rhombohedral AuInTe<sub>2</sub> (11-20) (space group No. 160), 4.5 Å thick
functional: PBEsol
ionization energy: 5.33 eV

monoclinic LiSbS<sub>2</sub> (space group No. 15), V<sub>S</sub> (q = 0) defect, 32-atom simulation cell, with respect to the elemental phases
functional: PBEsol
defect formation energy: 1.57 eV

orthorhombic Ca<sub>2</sub>Cd<sub>2</sub>SbAsI<sub>2</sub> (space group No. 42)
functional: PBE
mean electron mass: 0.23 m_e

orthorhombic Ga<sub>2</sub>Al<sub>2</sub>PN<sub>3</sub> (space group No. 42)
functional: HSE06@PBE
computed band gap: 1.98 eV

tetragonal LiBSiO<sub>4</sub> (space group No. 82), Sn<sub>B</sub> defect, 1/5 substitution
functional: r2SCAN
net spin moment of the cell: 1 μB
largest spin moment on one atom: 0.114 μB

fcc aluminium (111), 11.6 Å thick
functional: PBE
density of states within about 0.2 eV of the Fermi level: 0.428 states/eV per atom

monoclinic GeSSe (space group No. 10)
functional: LDA
remark: doubtful
density of states within about 0.2 eV of the Fermi level: 0.148 states/eV per atom

trigonal ordered AlAs<sub>0.5</sub>Sb<sub>0.5</sub> (11-20) (space group No. 156), 4.2 Å thick
functional: PBE0@PBE
computed smallest direct gap: 3.093 eV

cubic disilicon carbide (001) (space group No. 227), 8.1 Å thick
functional: PBEsol
remark: doubtful
density of states within about 0.2 eV of the Fermi level: 0.338 states/eV per atom

hexagonal gallium monosulfide (space group No. 187), two-dimensional crystal, 2-layer-thick film
functional: PBE+D3(BJ)
hole mass (harmonic mean over directions): 4.316 m_e

tetragonal MnZnS<sub>2</sub> (space group No. 123)
functional: HSE06
largest spin moment on one atom: 4.320 μB

rhombohedral ordered Cd<sub>0.5</sub>Hg<sub>0.5</sub>Se<sub>0.5</sub>Te<sub>0.5</sub> (11-20) (space group No. 160), 6.7 Å thick
functional: AM05
electron affinity: 3.92 eV